mono-Br-terminated Si(100)-(2×1) (one Br bonded to each dimer atom), etch step (*Si)2(*SiBr)SiBr + Br2(g) → (*Si)(*SiBr)SiBr2 + *SiBr (Br2 breaking the Si-Si back bond), cell area 1.18 nm² by transition-state theory on rev-vdW-DF2//r2SCAN+rVV10 (remark: r2SCAN+rVV10 missed its lab check on barriers; a lower path may exist) => log10 of the rate per vacant site in s⁻¹ for barrier crossing from the gas phase, 1 Torr and 25 °C -26.2, log10 of the rate per vacant site in s⁻¹ for barrier crossing from the gas phase, 1 Torr and 250 °C -14.1, log10 of the rate per vacant site in s⁻¹ for barrier crossing from the gas phase, 1 Torr and 600 °C -7.5, common logarithm of the elementary-step rate constant in s⁻¹ at 25 °C, referenced to the adsorbed state -18.7, common logarithm of the elementary-step rate constant in s⁻¹ at 250 °C, referenced to the adsorbed state -5.5
α-cristobalite SiO2(101) with an F coverage of 4.9 nm⁻², ligand transfer F* + BCl3 → Cl* + BFCl2, which hands Cl to a top Si atom (originally bonded to 3 O and 1 F), cell area 1.63 nm² by transition-state theory on RPBE//r2SCAN+rVV10 (remark: r2SCAN+rVV10 missed its lab check on barriers) => log10 of the rate per vacant site in s⁻¹ for barrier crossing from the gas phase, 1 Torr and 150 °C -20.9, log10 of the rate per vacant site in s⁻¹ for barrier crossing from the gas phase, 1 Torr and 250 °C -16.8, log10 of the rate per vacant site in s⁻¹ for barrier crossing from the gas phase, 1 Torr and 350 °C -13.9
2×1-reconstructed Si(001), otherwise H-terminated, reaction SiH2Cl2(g) → SiH2Cl* + Cl* (dissociative adsorption; SiH2Cl goes to the Si atom and Cl to the Ge atom) at neighbouring atoms of two dimers in one row (bare Si and bare Ge), surface supercell of 2.36 nm² by transition-state theory on RPBE//r2SCAN+rVV10 (remark: r2SCAN+rVV10 missed its lab check on barriers) => log₁₀ of the rate of crossing the barrier from the gas, per free site, in s⁻¹, at p = 1 Torr and T = 400 °C -1.9, log₁₀ of the rate of crossing the barrier from the gas, per free site, in s⁻¹, at p = 1 Torr and T = 600 °C -1.1, log₁₀ of the rate of crossing the barrier from the gas, per free site, in s⁻¹, at p = 1 Torr and T = 800 °C -0.6, log₁₀ of the rate of crossing the barrier from the gas, per free site, in s⁻¹, at p = 1 Torr and T = 1000 °C -0.1
(111) face of germanium capped with hydrogen atoms, reaction SiCl4(g) + H* → SiCl3* + HCl(g) (exchange with a surface group; the two bonds swap partners) at a surface Ge atom, surface supercell of 1.25 nm² by transition-state theory on HSE06-D3(BJ)//r2SCAN+rVV10 (remark: not checked against measurements) => log₁₀ of the rate of crossing the barrier from the gas, per free site, in s⁻¹, at p = 1 Torr and T = 300 °C -13.9, log₁₀ of the rate of crossing the barrier from the gas, per free site, in s⁻¹, at p = 1 Torr and T = 400 °C -11.4, log₁₀ of the rate of crossing the barrier from the gas, per free site, in s⁻¹, at p = 1 Torr and T = 500 °C -9.6, log k (base 10, s⁻¹) referenced to the adsorbed state, T = 300 °C -6.1, log k (base 10, s⁻¹) referenced to the adsorbed state, T = 400 °C -3.2, log k (base 10, s⁻¹) referenced to the adsorbed state, T = 500 °C -1.1
pristine β-Si3N4(0001), etch step *Si + *NH2 + HCl(g) → *Si-Cl + NH3(g) (HCl turning NH2 into NH3; once the site has reacted with 2 HCl), in-plane cell area of 1.50 nm² by transition-state theory on rev-vdW-DF2//r2SCAN+rVV10 (remark: not checked against measurements; the products lie above the transition state; the surface is metastable, as it has a lower form) => base-10 logarithm of the reaction rate in s⁻¹ per unoccupied site, starting from the gaseous reactant at 1 Torr and 250 °C 3.7, base-10 logarithm of the reaction rate in s⁻¹ per unoccupied site, starting from the gaseous reactant at 1 Torr and 600 °C 3.5, decadic logarithm of the barrier-crossing rate constant in s⁻¹ from the adsorbed state at 25 °C 4.2, decadic logarithm of the barrier-crossing rate constant in s⁻¹ from the adsorbed state at 250 °C 7.9, decadic logarithm of the barrier-crossing rate constant in s⁻¹ from the adsorbed state at 600 °C 10.0